Calculated properties

Crystal; Space group; System; Functional; Result
BeAg2TiS4; I-42m; -3% [100] uniaxial strain; r²SCAN+rVV10; "E(ε) − E(0) 1.944 meV/atom; σ_uniaxial (tensile > 0) -0.996 GPa"
Sc2In2S; R-3m; -1% uniaxial strain along [11-20]; r²SCAN; "DOS near EF (about ±0.2 eV) 0.610 states/eV per atom; E(ε) − E(0) 0.579 meV/atom; σ_uniaxial (tensile > 0) -0.797 GPa"
GaAlB2N4; R3m; (0001) in-plane biaxial strain of -1%; r²SCAN; volume 8.3 Å³/atom
Hg3ZnSeS2Te; Cm; -; HSE06; "hole effective mass mh* harmonically averaged over directions 0.155 m0; energy of mixing ΔE_mix (reference states: Hg3ZnS3Te and Hg3ZnSe3Te, both in space group R3m) 2.490 meV/atom"
Cd3ZnSe2Te2; R3m; -; PET-OMat-S (machine-learned potential); lowest zone-center optical phonon frequency (negative if imaginary) 25.92 1/cm
GaAl2P2Sb; I-4m2; under 2 GPa; PET-OMat-S (machine-learned potential); "Tr(κL)/3 at 300 K 22.17 W/m-K; in-plane (⊥ c) lattice thermal conductivity at 300 K 26.12 W/m-K; average lattice thermal conductivity of the isotopically pure crystal at 300 K 22.68 W/m-K"
CsRhSe2; R-3m; -; PET-OMat-S (machine-learned potential); enthalpy of formation -0.66 eV per atom
MgCu4S3Te2; R3m; -; MACE-MPA-0 (machine-learned potential); "elastic stiffness c44 7.62 GPa; Poisson's ratio νH in the Hill approximation 0.402; longitudinal sound velocity vl (polycrystalline) 3.870 km s⁻¹; isotropic aggregate VS 1.565 km s⁻¹; Debye temperature ΘD from the average sound velocity 188.7 K"
MgAgSe2O6; C2/m; -; HSE12; DOS near EF (about ±0.2 eV) 0.142 states/eV per atom
rock-salt InP; -; -; LDA; "DOS near EF (about ±0.2 eV) 0.515 states/eV per atom; mean Fermi speed 7.847 10⁵ m/s"
alpha-Sr2VO4; I4/mmm; +2.4% biaxial strain in the (100) plane; GGA-PBEsol; "DOS near EF (about ±0.2 eV) 0.326 states/eV per atom; spin polarization near the Fermi level 83.12 %; maximum local spin moment 0.633 Bohr magnetons; E(ε) − E(0) 12.66 meV/atom; average in-plane stress (tensile positive) 6.283 GPa"
ScSb3S6; R-3; -; evGW@r²SCAN; computed bandgap 2.89 eV